Calculations on Sb-doped orthorhombic Pbcn Hf<sub>0.5</sub>Zr<sub>0.5</sub>O<sub>2</sub> with 6.25% of cation sites doped and charge-compensating O vacancies on 1.56% of O sites (zero stress, one Hf<sub>15</sub>Zr<sub>15</sub>Sb<sub>2</sub>O<sub>63</sub> special quasirandom structure (SQS)) with r2SCAN+rVV10 yield a mean Bader charge of Sb of 2.05 e, a mean Bader charge of Hf of 2.73 e, a mean Bader charge of Zr of 2.69 e and a mean Bader charge of O of -1.36 e.
Calculations on t-phase ZrO<sub>2</sub> (P42/nmc) with 18.8% Sb (cation-site basis) and 4.69% compensating O vacancies (O-site basis) (zero stress, one Zr<sub>26</sub>Sb<sub>6</sub>O<sub>61</sub> special quasirandom structure (SQS)) with r2SCAN+rVV10 (remark: the tetragonal cell is distorted, and is tetragonal only on average) yield a mean Bader charge of Sb of 2.00 e, a mean Bader charge of Zr of 2.69 e and a mean Bader charge of O of -1.34 e.
With r2SCAN+rVV10, we obtain for t-phase ZrO<sub>2</sub> (P42/nmc) with 12.5% Sb (cation-site basis) and 3.12% compensating O vacancies (O-site basis) (zero stress, one Zr<sub>28</sub>Sb<sub>4</sub>O<sub>62</sub> special quasirandom structure (SQS)) (remark: the tetragonal cell is distorted, and is tetragonal only on average) a mean Bader charge of Sb of 2.00 e, a mean Bader charge of Zr of 2.69 e and a mean Bader charge of O of -1.34 e.
Calculations on t-phase Hf<sub>0.5</sub>Zr<sub>0.5</sub>O<sub>2</sub> (P42/nmc) with 18.8% Sb (cation-site basis) and 4.69% compensating O vacancies (O-site basis) (zero stress, one Hf<sub>13</sub>Zr<sub>13</sub>Sb<sub>6</sub>O<sub>61</sub> special quasirandom structure (SQS)) with r2SCAN+rVV10 (remark: the tetragonal cell is distorted, and is tetragonal only on average) yield a mean Bader charge of Sb of 2.02 e, a mean Bader charge of Hf of 2.73 e, a mean Bader charge of Zr of 2.69 e and a mean Bader charge of O of -1.35 e.